First-principles data

With r2SCAN meta-GGA, we obtain for Cs2NbCrAs4 (Fddd) (no spin) a ΔEf of -0.3 eV atom⁻¹.
With r2SCAN meta-GGA, we obtain for MgAl2O4 (R3m) a ΔEf of -3.1 eV atom⁻¹. In experiments on MgAl2O4 (Fd-3m), the formation enthalpy is -2299.1 kJ/mol (298.15 K, oxide melt solution calorimetry).
With r2SCAN meta-GGA, we obtain for Sr2Fe3O6Te (I-42m) a ΔEf of -2.0 eV atom⁻¹.
Calculations on Tb2InGe2 (P4/mbm) with r2SCAN meta-GGA yield a ΔEf of -0.8 eV atom⁻¹.